DFT-PBE gives the (100) surface of CeTe [Fm-3m] a work function Φ of 3.01 eV.
DFT-r2SCAN predicts that the (111) surface of ThGe2 [Cmcm, No. 63] has a work function Φ of 3.48 eV.
DFT-r2SCAN gives the (110) surface of L10 CuAu a work function Φ of 4.88 eV.
DFT-r2SCAN predicts that the (110) surface of LaNiSi2 [Cmcm, No. 63] (spin-paired calculation) has a work function Φ of 2.74 eV.
DFT-r2SCAN gives the (100) surface of CsNaPd4As4 [Amm2, No. 38] a work function Φ of 0.84 eV.
DFT-PBE predicts that the (010) surface of Pt3In8 [Cmmm] has a work function Φ of 3.67 eV.
DFT-r2SCAN predicts that the (111) surface of WCoP [Pnma] (no spin) has a work function Φ of 4.58 eV.
DFT-PBE predicts that the (10-13) surface of NaCu4S4 [P-3m1, No. 164] has a work function Φ of 4.98 eV.
DFT-r2SCAN predicts that the (010) surface of CsAu4Sn2 [Fmm2, No. 42] has a work function Φ of 1.16 eV.
r²SCAN+rVV10 predicts that the (001) surface of CsRu2As2 [I4/mmm, No. 139] has a work function Φ of 1.16 eV.
r²SCAN+rVV10 gives the (01-15) surface of AuGaO2 [R-3m, No. 166] a work function Φ of 5.16 eV.
DFT-r2SCAN predicts that the (100) surface of Cr3Si-type Mo3Be has a work function Φ of 4.19 eV.
DFT-PBE predicts that the (101) surface of BaRhPb [Pnma, No. 62] has a work function Φ of 2.35 eV.
DFT-r2SCAN predicts that the (010) surface of CaYSi2 [Pmn21, No. 31] has a work function Φ of 2.20 eV.
Measurements on Ni2Si (Pnma) find a work function of 4.94 eV. DFT-PBE gives the (112) surface of Ni2Si [I4/mmm, No. 139] (spin-paired calculation) a work function Φ of 4.54 eV.
r²SCAN+rVV10 predicts that the (10-12) surface of BaCuP [P63/mmc] has a work function Φ of 2.68 eV.
DFT-r2SCAN predicts that the (12-1) surface of AcThB2C2 [P-1, No. 2] has a work function Φ of 2.43 eV.
DFT-PBE predicts that the (011) surface of LaIr2B2 [Fddd] has a work function Φ of 2.73 eV.
DFT-r2SCAN predicts that the (001) surface of parkerite-type Pd3Bi2Se2 has a work function Φ of 4.62 eV.
r²SCAN+rVV10 predicts that the (001) surface of Ba2Sr2Nb3O10 [I4/mmm, No. 139] has a work function Φ of 1.94 eV.
r²SCAN+rVV10 gives the (100) surface of LiLa2Os [Fm-3m, No. 225] a work function Φ of 2.82 eV.
In the lab, La (α, hexagonal, P63/mmc) shows a work function of 3.5 eV. DFT-PBE gives the (111) surface of fcc La [Fm-3m] a work function Φ of 3.17 eV.
DFT-r2SCAN predicts that the (0001) surface of NaTh3As4 [R-3m, No. 166] has a work function Φ of 2.57 eV.
DFT-PBE predicts that the (010) surface of Ca2La7In3N3 [Cmmm] has a work function Φ of 2.50 eV.